Calculated properties

In4PSb3 [P-43m], neutral In-site vacancy (VIn), 32-atom cell, from the pure elements by DFT (LDA) (remark: doubtful: it includes the strain energy of another functional's geometry) => formation energy E_f 2.40 eV
Hf2S3Se5Sn2 [Pm], neutral S-site vacancy (VS) (site 3 of 3), 24-atom cell, from the pure elements by DFT-r2SCAN (remark: doubtful: it includes the strain energy of another functional's geometry) => formation energy E_f 1.74 eV
BaSrTi2O6 [Pm], neutral Sr-on-Ti antisite, 30-atom cell, from the pure elements by DFT-PBEsol => formation energy E_f 7.54 eV
NbW2MoSe8 [Pmm2], neutral Se vacancy (next to 2 Mo and 1 W), 24-atom cell, from the pure elements by PET-MAD-S 1.6 (machine-learned potential) (remark: doubtful: it includes the strain energy of another functional's geometry) => formation energy E_f 3.16 eV